DFT results

formula	system	functional	remark	result
tris(N,N'-diisopropylformamidinato)yttrium adsorbed on α-cristobalite SiO2(101) with 4.9 single silanols per nm²	intact molecule, surface coverage 0.61 nm^-2	r²SCAN+rVV10	-	minimum H-bond length, surface O-H···N (H···acceptor distance) 1.70 Å; largest change in Y-N bond length on adsorption 0.063 Å; largest change in C-N bond length on adsorption 0.027 Å
NMe2Pr adsorbed on hydroxylated α-Al2O3(0001), with 15.3 bridging OH per nm²	intact molecule, surface coverage 0.73 nm^-2	r²SCAN+rVV10	-	minimum H-bond length, surface O-H···N (H···acceptor distance) 1.97 Å
SiPh(OMe)3 adsorbed on amorphous Si3N4 with 4.3 NH2 and 4.3 NH per nm²	intact molecule, surface coverage 0.43 nm^-2	r²SCAN+rVV10	one small patch, and a learned potential made the glass; the surface is metastable, as it has a lower form	minimum H-bond length, surface N-H···O (H···acceptor distance) 2.10 Å; largest change in Si-O bond length on adsorption 0.012 Å